[binary-encounter-Bethe (BEB) theory on G0W0 levels//ωB97X-D3(BJ)] gaseous SiF3O, name: trifluorosiloxy radical (remark: this method missed its lab check): peak total electron-impact ionization cross section = 6.80 Å²